First-principles data

| Crystal | Space group | Case | Method | Result |
|---|---|---|---|---|
| TaMo2N3 | R32 | - | PBEsol+DMFT | largest lasting moment of a d shell in the paramagnet 0.131 μB; largest instantaneous moment of a d shell 1.683 μB; mass enhancement of the quasiparticles 1.105 |
| 1T-manganese diselenide | P-3m1 | ε_biax = +2.25% in the (0001) plane, all other strains zero | PBEsol+DMFT | largest lasting moment of a d shell in the paramagnet 3.206 μB; largest instantaneous moment of a d shell 3.432 μB |
| CoTeI | Pmmn | +2.4% uniaxial strain along [100] | PBEsol+DMFT | largest lasting moment of a d shell in the paramagnet 0.199 μB; largest instantaneous moment of a d shell 1.364 μB; mass enhancement of the quasiparticles 1.530 |
| Pt2Ni2CuRu3 | Fmmm | - | PBEsol+DMFT | largest lasting moment of a d shell in the paramagnet 0.392 μB; largest instantaneous moment of a d shell 1.606 μB; mass enhancement of the quasiparticles 1.364 |